At the GGA-PBEsol level, Mg₂AgCd (Fm3̄m) (remark: without LO-TO splitting) shows a highest Γ-point phonon frequency of 225 cm^-1.

At the GGA-PBE level, GeSiO4 (P63) (at 6 GPa) shows a volume per atom of 15.1 Å^3/atom.

According to DFT-LDA, lithium nitrate (R3̄c) has a ⟨ε∞⟩ of 2.652, a direction-averaged n(0) of 1.629 and a linear birefringence (e-ray index minus o-ray index) of -0.275. When it is measured, the refractive index is 1.735 (at 589 nm, in the basal plane).

According to DFT-LDA, wurtzite SiGe (P63mc) has an a-axis length of 3.875 angstrom, a c lattice constant of 6.405 angstrom, a mass per unit volume of 4.016 g/cm^3 and an average nearest-neighbour interatomic distance of 2.378 angstrom.